| Formula | Space group | Case | Method | Remark | Result |
|---|---|---|---|---|---|
| Sc3SiSe2 | C2/m | ordered variant in Immm | DFT (r2SCAN) | - | electronic density of states near the Fermi level (within about 0.4 eV) 0.344 states/eV per atom; E − E(C2/c ordering) 2.181 meV/atom |
| ordered NaSn1.5Ge0.5Te3 | C2/m | - | DFT (r2SCAN) | - | electronic density of states near the Fermi level (within about 0.4 eV) 0.375 states/eV per atom |
| C10H10O4Te2 | P-1 | at a pressure of 0.5 GPa | HSE06+D3 | - | theoretical VBM–CBM gap 3.32 eV |
| NiTa2Se6 | C2/m | - | DFT (r2SCAN) | doubtful: it includes the strain energy of another functional's geometry | enthalpy of formation -0.76 eV atom⁻¹ |
| Hf3CN2 | C2/m | 44% unlike-species pairs, C2/m ordering | PET-OMat-S (machine-learned potential) | - | enthalpy of formation -1.59 eV atom⁻¹ |
| ordered Na0.8K0.2I | R-3m | - | SevenNet-0 (machine-learned potential) | without LO-TO splitting | maximum zone-center phonon frequency (no LO-TO splitting) 146 1/cm |
| AuCl3 | P2_1/c | biaxially strained by +1.5% in the (001) plane | revPBE0 | - | theoretical minimum direct band gap 3.301 eV; median optical excitation energy 7.950 eV |
| Re4FeAl5 | P4/mmm | - | DFT-PBEsol | - | calculated density 11.49 g/cm^3; mean nearest-neighbour distance 2.584 Å; unit-cell parameter a 2.968 Å; c-axis lattice parameter 15.35 Å; first-shell ⟨d⟩ at the Re site 2.766 Å |
| Nb6CuP2 | P-62m | - | hybrid DFT (HSE06) | - | mean atomic volume 15.8 Å³ per atom |
| Pd2AuMg | P4_2/mmc | [110] axis strained by +1.5%, remaining dimensions unchanged | EAM (force field) | - | energy difference ΔE with respect to the unstrained lattice 2.240 meV/atom; uniaxial stress (tension positive) 2.751 GPa |
| Zr5Se4 | I4/m | -1% uniaxial deformation along [110] | GAM | - | electronic density of states near the Fermi level (within about 0.2 eV) 0.638 states/eV per atom |
| L21 TiRu2Si | - | - | DFT (r2SCAN) | doubtful: the gap is so narrow that the bands may be crossed or inverted | theoretical minimum direct band gap 0.697 eV |